Calculations on a Gd_Zn center in MgZn7Se8 (space group F-43m) (ordered alloy, 4-fold Se-coordinated 4b site, mean host bond length 2.47 Å, pure-element chemical potentials) with r²SCAN with HSE06 band edges (remark: the guest's 4f shell is frozen; not checked against measurements) yield a ΔHf (EF = E_VBM + Eg/2) of -1.97 eV and a defect charge state q (EF at midgap) of 1 e.